Simulation summary

## 3C-SiC (F-43m) containing 1.5×10²¹ cm⁻³ of substitutional Ga_C (3.12% of the C sublattice), periodic neutral impurities, r2SCAN lattice of the undoped host, spin-orbit coupling neglected
TASK on r2SCAN geometries results
remark: not checked against measurements; the valence band edge is ill-defined
computed mean energy of the lowest minority-spin impurity band in the gap (above the valence band edge): 0.90 eV
computed bottom of the lowest minority-spin impurity band in the gap (above the valence band edge): 0.73 eV
computed top of the lowest minority-spin impurity band in the gap (above the valence band edge): 1.40 eV
occupancy f of the lowest minority-spin impurity band (IB) in the gap: 96 %
share on Ga of the lowest minority-spin impurity band in the gap: 32 %
proportion of the lowest in-gap impurity band localised on the neighbours of Ga (minority spin): 26 %

## 4H-SiC (P63mc) with N on 2.08% of the Si sites (1.0×10²¹ cm⁻³), periodic array of neutral dopants, site beside 4 C (hexagonal), at the undoped r2SCAN lattice, site symmetry 3m, no spin-orbit coupling
DFT-r2SCAN results
remark: not checked against measurements; another form is close in energy, and other methods may prefer it
computed mean energy of the lowest minority-spin impurity band in the gap (above the valence band edge): 0.27 eV
computed bottom of the lowest minority-spin impurity band in the gap (above the valence band edge): 0.11 eV
computed top of the lowest minority-spin impurity band in the gap (above the valence band edge): 0.47 eV
occupancy f of the lowest minority-spin impurity band (IB) in the gap: 100 %
share on N of the lowest minority-spin impurity band in the gap: 22 %
proportion of the lowest in-gap impurity band localised on the neighbours of N (minority spin): 26 %

## 3C-SiC (F-43m) with Al on 3.7% of the C sites (1.8×10²¹ cm⁻³), periodic array of neutral dopants, at the undoped r2SCAN lattice, no spin-orbit coupling
DFT-r2SCAN results
remark: not checked against measurements; the valence band edge is ill-defined
computed mean energy of the lowest minority-spin impurity band in the gap (above the valence band edge): 0.84 eV
computed bottom of the lowest minority-spin impurity band in the gap (above the valence band edge): 0.40 eV
computed top of the lowest minority-spin impurity band in the gap (above the valence band edge): 1.85 eV
occupancy f of the lowest minority-spin impurity band (IB) in the gap: 95 %
share on Al of the lowest minority-spin impurity band in the gap: 22 %
proportion of the lowest in-gap impurity band localised on the neighbours of Al (minority spin): 36 %

## 4H-SiC:Ga (P63mc, [Ga] = 3.0×10²¹ cm⁻³, 6.25% of C sites), dopants: neutral and periodic, site: hexagonal, neighbors: 4 Si, lattice: undoped r2SCAN, site symmetry: 3m, SOC: off
TASK on r2SCAN geometries results
remark: not checked against measurements; another form is close in energy, and other methods may prefer it; the valence band edge is ill-defined
computed mean energy of the lowest minority-spin impurity band in the gap (above the valence band edge): 0.13 eV
computed bottom of the lowest minority-spin impurity band in the gap (above the valence band edge): -0.66 eV
computed top of the lowest minority-spin impurity band in the gap (above the valence band edge): 0.81 eV
occupancy f of the lowest minority-spin impurity band (IB) in the gap: 100 %
share on Ga of the lowest minority-spin impurity band in the gap: 30 %
proportion of the lowest in-gap impurity band localised on the neighbours of Ga (minority spin): 30 %